Task: estimate the r2SCAN+rVV10 result for cesium arsenide in P6<sub>3</sub>cm, hexagonal.
Answer: m<sub>e</sub>* 0.26 m_e

Task: estimate the DFT (r2SCAN) result for LaAgCu<sub>2</sub>F<sub>8</sub> in I-4, tetragonal.
Answer: B/G 2.84, longitudinal elastic wave velocity (v<sub>l</sub>) 3.85 km/s, transverse speed of sound 1.88 km/s, average sound velocity 2.12 km/s, Debye characteristic temperature 263 K and minimum lattice thermal conductivity 0.74 W m⁻¹ K⁻¹

Task: estimate the DFT (r2SCAN) result for Ti<sub>5</sub>CN<sub>4</sub> in Immm, orthorhombic.
Answer: Re(ε) at 633 nm -4.0 and ε<sub>2</sub> at 633 nm 2.8

Q: What does DFT (r2SCAN) give for CaSiTeO<sub>6</sub> in P-31c, trigonal?
A: The m<sub>e</sub>* is 0.62 m_e.